When ordered MgTe0.25Se0.75 in No. 186 is calculated with PET-OMat-S (machine-learned potential), the κl,avg (300 K) is 8.159 W m⁻¹ K⁻¹, the lattice contribution to the thermal conductivity normal to the c axis at 300 K is 7.645 W m⁻¹ K⁻¹, the phonon thermal conductivity along the c-axis at 300 K is 9.188 W m⁻¹ K⁻¹ and the isotopically pure lattice thermal conductivity κ_pure at 300 K, averaged over x, y and z is 8.551 W m⁻¹ K⁻¹.
When AgNO3 in R3c is calculated with HSE06, the calculated Eg^dir is 3.237 eV.
When SrCaNi2C2 in No. 69 is calculated with v2-sregTM, the DOS within ~0.4 eV of EF is 0.439 states/eV per atom.
When CaGe2O5 in P-1 (-1% biaxial strain in the (100) plane) is calculated with r2SCAN+D3(BJ)-ATM, the E(ε) − E(0) is 2.211 meV per atom and the mean in-plane normal stress in the tension-positive convention is -3.176 GPa.
We ran r2SCAN on Ru3P2 in No. 164 (remark: without LO-TO splitting) and found that its top zone-centre optical mode is 415 cm⁻¹.
We ran HSE06 on MgTiCuIn in No. 99 and found that its calculated electronic band gap is 0.0 eV.
When CdLuNO in Pmma (on the lattice of MgLuNO) is calculated with r2SCAN+D4, the minimum optical phonon frequency ω_min at the Γ point (imaginary modes negative) is 22.20 cm⁻¹.
We ran rVV10 on Sn2PtSeS5 in No. 8 and found that its electron effective mass m* is 0.49 mₑ.